Calculated properties

r²SCAN + transition-state theory predicts that a-InGaZnO$_{4}$ (cooled at 270 K/ps) with interstitial H (N = 168 atoms, sample 7) (remark: a learned potential made the glass; the activation energy is too high, to judge by measurements) has a log10 diffusion coefficient (cm²/s) of the defect with charge +1 at T = 100 °C of -17.3, a log10 diffusion coefficient (cm²/s) of the defect with charge +1 at T = 200 °C of -13.9, a log10 diffusion coefficient (cm²/s) of the defect with charge +1 at T = 300 °C of -11.7 and a log10 diffusion coefficient (cm²/s) of the defect with charge +1 at T = 400 °C of -10.1.